Simulation summary

When V_Ni⁰ (next to 4 Co, 2 Cu and 6 Ni) in Co5 Cu2 Ni3 (Pm, #6) (40-atom host supercell, chemical potentials taken from the elemental phases) is calculated with DFT (r2SCAN), the formation energy is 1.6 eV.
When H_i⁰ in Ag2 O4 P1 (I4/mmm, #139) (28-atom host supercell, chemical potentials taken from the elemental phases) is calculated with hybrid DFT (HSE06) (remark: doubtful: it includes the strain energy of another functional's geometry), the formation energy is -2.6 eV.
When W_Ti⁰ in B2 Ti1 W1 (Amm2, #38) (28-atom host supercell, chemical potentials taken from the elemental phases) is calculated with SevenNet-0 (machine-learned potential), the formation energy is 1.0 eV.
We ran DFT (PBEsol) on V_Ta⁰ (site 3 of 3) in N5 Ta3 W2 (Amm2, #38) (50-atom host supercell, chemical potentials taken from the elemental phases) and found that its formation energy is 1.2 eV.
When V_Mg⁰ (next to 4 S) in ordered Mg0.5Cd0.5S0.75Se0.25 (Cm, #8) (32-atom host supercell, chemical potentials taken from the elemental phases) is calculated with DFT (LDA) (remark: doubtful: it includes the strain energy of another functional's geometry), the formation energy is 6.0 eV.
When V_Mg⁰ (next to 4 Ga and 8 Mg) in Ga1 In2 Mg5 (C2/m, #12) (32-atom host supercell, chemical potentials taken from the elemental phases) is calculated with PET-MAD-S 1.6 (machine-learned potential), the formation energy is 0.4 eV.
We ran PET-MAD-S 1.6 (machine-learned potential) on V_As⁰ in As2 Pd7 Sc1 (I4/mmm, #139) (30-atom host supercell, chemical potentials taken from the elemental phases) and found that its formation energy is 1.9 eV.
When N_i⁰ in Mo4 N5 Ta1 (Amm2, #38) (50-atom host supercell, chemical potentials taken from the elemental phases) is calculated with PET-OMat-S (machine-learned potential), the formation energy is 4.0 eV.